Simulation summary

We ran r²SCAN on Al3Pt2MgCa2 (Cm) and found that its 5d orbital population per Pt atom (occupied states) is 9.2, its DOS-weighted average of E − EF over occupied Pt 5d states is -3.85 eV, its 3p orbital population per Al atom (occupied states) is 2.6 and its DOS-weighted average of E − EF over occupied Al 3p states is -2.77 eV.